Computed values

Compound & System & Method & Remark & Result \\
\hline
clean Ru(0001) & reaction HfCl4 → HfCl3* + Cl* at a full inhibitor layer of trimethoxy(propyl)silane (bound by Si(nPr)(OMe)3 → SiC6H15O3* + ½ H2; 1.9 per nm²), supercell area of 1.57 nm² & optB88-vdW//r²SCAN+rVV10 & not checked against measurements; from a constrained structure, not a true saddle; the inhibitors move aside, over an unknown barrier; the top may be a constrained point on the way into the layer & saddle-point energy relative to the isolated reactants -0.10 eV; inhibitor-induced shift in transition-state energy (inhibited minus uninhibited surface, each at its best site) 2.15 eV \\
cubic yttria & magnesium interstitial defect & DD-RSH-CAM & a lower state may be missing; the host's gap may be too wide; this method missed its lab check & transition level ε(+2/+1) measured from the VBM 5.77 eV; transition level ε(+2/+1) measured down from the CBM 1.31 eV; transition level ε(+1/0) measured from the VBM 6.05 eV; donor ionization energy (+1/0) 1.03 eV \\